An In atom (neighbours O at 2.10, 2.15, 2.26 and 2.49 Å; H at 2.44 Å; nearest metal Zn at 2.72 Å; 2.27 Å from the defect) with the most spin in its sphere at an O vacancy holding one H (charge 0; as H on metal; the missing O was bonded to 1 In, 1 Ga and 1 Zn; nearest metals Ga at 1.7 Å, Zn at 2.2 Å, In at 2.3 Å, Ga at 2.8 Å and Ga at 3.3 Å) in a-InGaZnO4 (low density, 5.53 g/cc) was studied in DFT (r2SCAN) (remark: a learned potential made the glass; it may ionize in a larger cell; this form is never the stable one in HSE06), where its s-orbital spin population in the atom's PAW sphere equals 0.208 electrons, its atomic p spin population (PAW sphere) equals 0.052 electrons and its d-projected spin population within the atomic PAW sphere equals 0.000 electrons.

gaseous Cr(CO)5(NH3) (name: amminepentacarbonylchromium) was studied in B2GP-PLYP-D3(BJ)//ωB97X-D3(BJ) (remark: not checked against measurements; the double hybrid and the other functionals disagree), where its ionization energy without geometry relaxation equals 8.41 eV and its IE_ad equals 8.32 eV.

outward diffusion of F at the Ni-terminated δ-Ni2Si(100) surface (axes b < a < c, the most weakly bound atom of an adsorbed layer of 9.6 F atoms/nm² (5 per cell), with the others left on the surface, from its most stable site up to 2.15 Å deep to that on the surface) was studied in BEEF-vdW + harmonic transition-state theory on rescaled rev-vdW-DF2 geometries and vibrations (remark: not checked against measurements; the layer reconstructs the surface, and other reconstructions may be lower; a whole plane shifted sideways, so it may depend on the slab's size; the saddle leads to a state with another adatom moved), where its rate constant at 200 °C expressed as log₁₀(k/s⁻¹) equals 10.6, its rate constant at 300 °C expressed as log₁₀(k/s⁻¹) equals 11.0 and its rate constant at 400 °C expressed as log₁₀(k/s⁻¹) equals 11.2.

the gas-phase oxidative addition of CH4 to CoCl2 to form CoH(CH3)Cl2 was studied in ωB97M-V//ωB97X-D3(BJ), where its Eckart tunneling factor at the highest transition state (100 °C, doublet path) equals 1.4, its Eckart tunneling factor at the highest transition state (200 °C, doublet path) equals 1.2, its Eckart tunneling factor at the highest transition state (300 °C, doublet path) equals 1.1 and its Eckart tunneling factor at the highest transition state (400 °C, doublet path) equals 1.1.